Calculated properties

With r2SCAN on HSE06 geometries, we obtain for a substitutional Tc impurity at the Si site in β-trisilicon tetranitride (charge +1, spin 1, about Cs symmetry) a net spin on all the N atoms of 0.56 electrons, a net spin on all the Si atoms of 0.10 electrons and a net spin on all the Tc atoms of 1.34 electrons.
Calculations on V_O near the amorphous-Al₂O₃/SnO(001) interface (1.7 Å into the amorphous Al2O3 from interface 1, total charge +1, reaction: H in the O vacancy → the vacancy + H on a nearby anion) with HISS + transition-state theory with a kT/h prefactor (remark: one path at one site in one model; not checked against measurements) yield a log10 of the zero-point-corrected forward rate per second (at 125 °C) of -17.6 and a log10 of the zero-point-corrected forward rate per second (at 400 °C) of -4.9.
Calculations on an In atom (neighbours O at 2.09, 2.19, 2.21, 2.32, 2.34 and 2.37 Å; nearest metal Ga at 3.02 Å; 4.75 Å from the defect) at an O vacancy holding one H (charge 0; as H on metal; the missing O was bonded to 2 In, 1 Ga and 1 Zn; nearest metals In at 1.9 Å, In at 2.5 Å, Zn at 2.6 Å, Ga at 2.9 Å and Zn at 3.4 Å) in amorphous InGaZnO4 of low density (4.75 g/cm³) with HSE06 on r2SCAN geometries (remark: not checked against measurements; a learned potential made the glass; it may ionize in a larger cell; this method's Ga and In couplings were 30 to 70% too small in two measured radicals; the isotropic part lacks core polarization; this form is never the stable one in HSE06) yield an isotropic ¹¹⁵In hyperfine coupling of 217 MHz, a principal ¹¹⁵In hyperfine value (smallest in size) of 215 MHz, a principal ¹¹⁵In hyperfine value (middle in size) of 215 MHz and a principal ¹¹⁵In hyperfine value (largest in size) of 220 MHz.
Calculations on the reaction SiH2(NEt2)2 → SiH2(NEt2)* + NEt2* (dissociative adsorption) on bare m-HfO₂(1̄11) (1.31 nm² cell) with ωB97M-V//r2SCAN+rVV10 (remark: not checked against measurements) yield an adsorption energy before reaction (negative if bound) of -2.12 eV, a reaction energy (from the separated reactants to the product) of -1.98 eV and a reaction energy (from the separated reactants to the product, at the best site found) of -2.60 eV.
Calculations on the reaction Sn-O + H2O → Sn-OH + H-O of one molecule with one Sn-O bond in amorphous SnO2 (at one 1.97 Å bond picked for a low product, with the attacked Sn bonded to 5 O, and the leaving O to 2 Sn at an angle of 142° to the bond) with r2SCAN+rVV10 (remark: this method missed its lab check on reaction energies; a learned potential made the glass; other bonds change too; the search is unsure in glasses with a metal; the attacked bond doesn't fully break) yield a free energy of reaction (each gas at 1 bar, 25 °C) of -1.05 eV, a free energy of reaction (each gas at 1 bar, 400 °C) of -0.36 eV and a free energy of reaction (each gas at 1 bar, 900 °C) of 0.52 eV.
With r2SCAN-D4/SMD//B3LYP-D4, we obtain for the Hf-O bond-breaking step in the wet etch of HfF₃-OSi(OH)₃ (cluster model of Hf silicate) by aqueous H₂O₂ (O-O bond retained) (3 further explicit waters, etchant at 1 mol/L, a path on which the metal first binds the new group) (remark: this method missed its lab check; the change with temperature is unreliable; B3LYP-D4 and ωB97M-V disagree, so the saddle may be misplaced; the metal has fewer neighbors than in many solids, so may react far more easily than its film; the metal may hold too few waters; ωB97M-V's barriers on metals are below measured ones; forms with a further bridge, which can be much lower, were left out) a log10 of the Eyring rate per bond in s⁻¹ (80 °C, 1 mol/L of etchant) of 8.3.
With HSE, we obtain for a defect pair of a substitutional Cl impurity at the O site and a substitutional Cl impurity at the O site in alpha-aluminum(III) oxide (charge +1, spin 1/2, about C1 symmetry, nucleus: O with 4 Al at 1.84 to 1.97 Å, 2.6 Å from the atom with the most spin) (remark: this charge is never the stable one) a principal ¹⁷O hyperfine value (smallest in size) of -118 MHz, a principal ¹⁷O hyperfine value (middle in size) of -118 MHz, a principal ¹⁷O hyperfine value (largest in size) of -155 MHz and a core-polarization part of the isotropic ¹⁷O hyperfine coupling of 7.88 MHz.
With r²SCAN, we obtain for Si_Al at the coincidence-site-lattice interface between Al-terminated θ-CuAl₂(001) and Ta-terminated WC-type TaN(0001) (one solute atom per 1.08 nm², matched at 3:15 surface cells, rotated by 15°, TaN strained by 0.1% and -3.7%) (remark: not checked against measurements; an idealized interface, with no sites tried inside the TaN; may depend strongly on the coverage; the host has moments that may be an artifact; the conductor would break within itself first; the fracture surfaces are metastable) a free-surface segregation energy from a substitutional site in bulk CuAl2 (negative if bound) (solute on the CuAl2 fracture surface) of -0.61 eV.